Calculated properties

- hexagonal RbAlSi [P6$_3$/mmc, #194]: PET-OMAD-S (machine-learned potential) bulk modulus 31 GPa
- Ti3TeSe [Cmcm]: HSE06+D3(BJ) bulk modulus 76 GPa
- trigonal LaYCu$_2$O$_4$ [P$\bar{3}$m1, #164], 1 + 1 superlattice: DFT (PBEsol) bulk modulus 118 GPa
- tetragonal Cd$_2$SnPbBi$_4$ [I$\bar{4}$, #82]: PET-OMAD-S (machine-learned potential) bulk modulus 34 GPa